Computed values

[r2SCAN meta-GGA] amorphous InGaZnO4, O atom (neighbours Ga at 1.87 Å (which has 4 O), Ga at 1.92 Å (5 O), In at 2.09 Å (5 O); 2.91 Å from the defect) at an O vacancy (charge 0; the missing O was bonded to 2 In and 1 Ga; nearest metals In at 1.4 Å, Ga at 1.7 Å, In at 2.2 Å, Ga at 3.7 Å and Ga at 3.7 Å) (remark: such values missed their lab check; a learned potential made the glass): quadrupole coupling C_Q of ¹⁷O = 4.36 MHz, field-gradient asymmetry η = 0.20